First-principles data

| formula | method | interface separation energy [J m⁻²] | d_min (film–substrate) [Å] | interface dipole barrier [eV] |
|---|---|---|---|---|
| P21/c BaO2H2 (001)/P63mc GaN (10-10) junction | r2SCAN+rVV10 | 1.41 | 1.91 | -2.77 |